Computed values

monoclinic CuGaTeS (space group Cc) by r2SCANh, of the electrons alone, at long wavelengths → refractive index anisotropy (Δn) 0.029, optical refractive index 2.904
Bi2SiO5 (space group Cmc21) by PBE0, of the electrons alone, at long wavelengths → refractive index anisotropy (Δn) 0.124, optical refractive index 2.068
hexagonal BaAl2O4 (space group P63) by r2SCANh, of the electrons alone, at long wavelengths → refractive index anisotropy (Δn) 0.001, optical refractive index 1.670
rhombohedral ZnBeS2 (zinc beryllium sulfide) (space group R3m) by HSE06+D3, of the electrons alone, at long wavelengths → refractive index anisotropy (Δn) 0.030, optical refractive index 2.255
dolomite-type BaTi(BO3)2 (space group R-3) by r2SCANh, of the electrons alone, at long wavelengths → refractive index anisotropy (Δn) 0.201, optical refractive index 1.902
YBiO4 (space group P2/c) by r2SCANh, of the electrons alone, at long wavelengths → refractive index anisotropy (Δn) 0.084, optical refractive index 2.225
monoclinic Ga2Si2O7 (space group C2/m) by HSE06, of the electrons alone, at long wavelengths → refractive index anisotropy (Δn) 0.061, optical refractive index 1.766
rhombohedral Bi6WO12 (bismuth tungsten oxide) (space group R-3) by HSE06, of the electrons alone, at long wavelengths → refractive index anisotropy (Δn) 0.050, optical refractive index 2.316
triclinic Sn(PO4)(OH) (space group P-1) by r2SCANh, of the electrons alone, at long wavelengths → refractive index anisotropy (Δn) 0.043, optical refractive index 1.653
pyrochlore Tb2Sn2O7 by r2SCAN, of the electrons alone, at long wavelengths → refractive index anisotropy (Δn) 0.000, optical refractive index 2.013
In3AlSb4 (space group P-43m) by HSEsol, of the electrons alone, at long wavelengths → refractive index anisotropy (Δn) 0.000, optical refractive index 3.519
TlZnAsO4 (space group P21) by r2SCAN, of the electrons alone, at long wavelengths → refractive index anisotropy (Δn) 0.007, optical refractive index 1.882
rhombohedral BaSrO2 (barium strontium oxide) (space group R-3m) by r2SCANh, of the electrons alone, at long wavelengths → refractive index anisotropy (Δn) 0.002, optical refractive index 1.895
tetragonal Cs3YF6 (cesium yttrium fluoride) (space group I4/mmm) by r2SCAN0, of the electrons alone, at long wavelengths → refractive index anisotropy (Δn) 0.028, optical refractive index 1.412
MgHfN2 (space group R-3m) by r2SCAN, of the electrons alone, at long wavelengths → refractive index anisotropy (Δn) 0.384, optical refractive index 2.681
monoclinic ScB3O6 (space group C2) by r2SCANh, of the electrons alone, at long wavelengths → refractive index anisotropy (Δn) 0.104, optical refractive index 1.634